First-principles data

Compound	Symmetry	Case	Functional	Result
Ti4Ge2C3	P-3m1	-	r²SCAN	atomic volume 12.5 Å³ per atom
Ta2B	P-3m1	(01-12) surface	r²SCAN	work function φ 3.96 eV
Ra2N	P-3m1	(01-12)-oriented surface	r²SCAN+D4	work function φ 2.07 eV
PtRhSbTe3	P21	(001) surface	r²SCAN+rVV10	specific surface energy 0.56 J m⁻²
MgAl2SiO6	R3	-	r²SCAN+rVV10	modulus of elasticity in shear 154 GPa; E-modulus 381 GPa
Y3Co2B2N3	I4/mmm	-	r²SCAN	ΔE_f -1.31 eV atom⁻¹
Ba3In2N4	C2/c	-	r²SCAN	bulk modulus K 72 GPa
scheelite-type CaMoO4	I41/a	(112)-oriented surface	r²SCAN	specific surface energy 0.63 J m⁻²